## monoclinic Mg6TeS5 in Pm
r2SCAN+D3(BJ) results
hole effective mass (harmonic mean over directions): 0.604 m_0

## CaCu2SiSe4 in I-42m
r2SCAN+D4 results
hole effective mass (harmonic mean over directions): 0.752 m_0